{"formula": "ordered Hf0.25Zr0.25Ti0.5S2", "case": "Sb_Ti center in a sheet, 1 in 6", "xc": "TM", "remark": "doubtful: it includes the strain energy of another functional's geometry", "substitutional energy [eV]": 3.51}
{"formula": "La3Ni4Si2(010) surface", "sg": "C2/m", "case": "4.0 Å film", "xc": "HSE06 hybrid DFT", "vacuum work function [eV]": 2.74}
{"formula": "MgZn5SSe5", "sg": "Cm", "xc": "GW (G0W0@HSE06)", "calculated largest energy gap near the Fermi level [eV]": 3.104, "calculated E_LUMO − E_HOMO [eV]": 3.104}
{"formula": "MgPd6Ga8", "sg": "R-3", "xc": "SevenNet-l3i5 (machine-learned potential)", "remark": "without LO-TO splitting", "highest Γ-point phonon frequency [1/cm]": 264}
{"formula": "InSiTe3", "sg": "P-31m", "xc": "r2SCAN+D4", "hole eff. mass (directional harmonic avg.) [m0]": 0.406}
{"formula": "NiCuAl2", "sg": "Fm-3m", "xc": "GGA-PBEsol", "electronic DOS in a window of about ±0.4 eV centered on the Fermi energy [states/eV per atom]": 0.232}
{"formula": "LiCaBi(100) surface", "sg": "Pnma", "case": "11.5 Å film", "xc": "r2SCAN meta-GGA", "remark": "doubtful: the cell's symmetry or starting geometry may have kept it from a lower structure", "ionisation energy [eV]": 3.50}
{"formula": "GaAl2As3(10-10) surface", "sg": "P6_3mc", "case": "10.4 Å film", "xc": "GGA-PBEsol", "ionisation energy [eV]": 5.20}
{"formula": "TiAl3-type Pd3In", "sg": "I4/mmm", "case": "Ge substituting for In, 1 in 8", "xc": "r2SCAN+SOC", "remark": "doubtful: it includes the strain energy of another functional's geometry", "substitutional energy [eV]": 0.67}
{"formula": "Y2SnN", "sg": "P6_3/mmc", "xc": "r2SCAN meta-GGA", "mean atomic volume [Å³ per atom]": 20.8}
{"formula": "Ca3Cu4Si2", "sg": "C2/m", "case": "Si_i^0 center, 27-atom cell, from the pure elements", "xc": "r2SCAN+rVV10", "formation energy [eV]": 0.10}
{"formula": "Y3NiGa3Si2(10-10) surface", "sg": "P-62m", "case": "17.6 Å film", "xc": "r2SCAN+rVV10", "electronic DOS in a window of about ±0.2 eV centered on the Fermi energy [states/eV per atom]": 0.409}
{"formula": "ordered In0.625Ga0.375Te0.25Se0.75", "sg": "P3m1", "case": "Ga_In^0 center (site 5 of 5), 48-atom cell, from the pure elements", "xc": "r2SCAN+D3(BJ)", "formation energy [eV]": 0.06}
{"formula": "Ba3Ag2Sn2", "case": "(001) film, about 8 Å thick (on the ordered crystal's own axes), with Pb for the outermost Sn", "xc": "HSEsol", "vacuum work function [eV]": 2.81}
{"formula": "D03-ordered Fe3Al", "case": "Pt_Fe center (next to 4 Al and 4 Fe), 16.7% Pt", "xc": "DFT-LDA", "electronic DOS in a window of about ±0.4 eV centered on the Fermi energy [states/eV per atom]": 0.795, "DOS spin polarization near EF [%]": -27.04, "total spin magnetic moment of the cell [μ_B]": 10.5, "highest spin moment of any atom [μ_B]": 2.488}
{"formula": "Sc6PtCu5", "sg": "Cmmm", "case": "H_i^0 center, 36-atom cell", "xc": "GGA-PBEsol", "electronic DOS in a window of about ±0.4 eV centered on the Fermi energy [states/eV per atom]": 0.738}
{"formula": "CaZn3Al", "sg": "I4mm", "xc": "r2SCAN meta-GGA", "electronic DOS in a window of about ±0.2 eV centered on the Fermi energy [states/eV per atom]": 0.389}
{"formula": "VMoRu(100) surface", "sg": "P4/nmm", "case": "4.5 Å film", "xc": "r2SCAN meta-GGA", "remark": "doubtful", "mean nearest-neighbour (NN) spacing [Å]": 2.476, "film thickness measured between the outermost atomic centers [Å]": 2.906, "closest atom–atom distance [Å]": 2.393}
{"formula": "ordered Mg0.5Zn0.5Te", "sg": "Pmn2_1", "xc": "GGA-PBEsol", "D_calc [g/cm^3]": 4.681, "mean nearest-neighbour (NN) spacing [Å]": 2.666, "a [Å]": 4.407, "b [Å]": 8.894, "unit cell dimension c [Å]": 6.244, "average nearest-neighbor distance around Zn (CN = 4) [Å]": 2.644}
{"formula": "Sc2Cr2CSi2", "sg": "C2/m", "xc": "GGA-PBEsol", "calculated band-gap energy [eV]": 0.00}
{"formula": "NbW(010) surface", "sg": "Cmmm", "case": "4.5 Å film", "xc": "rMS-RPBEl", "vacuum work function [eV]": 4.44}
{"formula": "ordered Hf0.8Zr0.2S0.4Se1.6", "sg": "P3m1", "case": "Zr_i^0 center, 45-atom cell", "xc": "r2SCAN+D3(BJ)-ATM", "remark": "doubtful", "total spin magnetic moment of the cell [μ_B]": 0.322, "highest spin moment of any atom [μ_B]": 0.052}
{"formula": "Ba3Ir4Ge16", "sg": "Fmmm", "case": "Ca_Ba center (18-fold site), 1 in 6", "xc": "r2SCAN meta-GGA", "substitutional energy [eV]": 0.78}
{"formula": "rock-salt ZnO", "case": "Ca_Zn center, 1 in 27", "xc": "PET-OMat-S+D3(BJ) (machine-learned potential)", "substitutional energy [eV]": -3.34}
{"formula": "LaYAgCu(110) surface", "sg": "F-43m", "case": "12.7 Å film", "xc": "MS-PBEl", "vacuum work function [eV]": 2.83}
{"formula": "Mg2ZnO3", "case": "(001) film, about 13 Å thick ({100} on the underlying cubic axes)", "xc": "DFT-LDA", "CBM depth below vacuum [eV]": 3.86}
{"formula": "Ti2In", "sg": "I4/mmm", "xc": "r2SCAN meta-GGA", "electronic DOS in a window of about ±0.4 eV centered on the Fermi energy [states/eV per atom]": 0.844, "elastic tensor component C11 [GPa]": 110.0, "elastic tensor component C12 [GPa]": 143.4, "elastic tensor component C13 [GPa]": 95.60, "elastic tensor component C33 [GPa]": 141.9, "elastic tensor component C44 [GPa]": 112.0}
{"formula": "BaZn2", "sg": "Imma", "case": "Ca_Ba center, 1 in 8", "xc": "r2SCAN meta-GGA", "electronic DOS in a window of about ±0.4 eV centered on the Fermi energy [states/eV per atom]": 0.624}
{"formula": "Li2TaBiO6", "sg": "R3", "case": "W_Ta center, 1 in 4", "xc": "HSE06 hybrid DFT", "remark": "doubtful: it includes the strain energy of another functional's geometry", "substitutional energy [eV]": 2.85}
{"formula": "TaMo10", "sg": "C2/m", "case": "(100) surface, 5.6 Å film", "xc": "r2SCAN meta-GGA", "mean nearest-neighbour (NN) spacing [Å]": 2.555, "film thickness measured between the outermost atomic centers [Å]": 4.700, "closest atom–atom distance [Å]": 2.487}
{"formula": "Ti4MoSi3", "sg": "Cmmm", "case": "H_i^0 center, 32-atom cell", "xc": "r2SCAN meta-GGA", "maximum displacement of a host atom from its unrelaxed position [Å]": 0.232}
{"formula": "Fr2NiCl6(110) surface", "sg": "Fm-3m", "case": "3.6 Å film", "xc": "HSE06 hybrid DFT", "calculated band-gap energy [eV]": 2.30}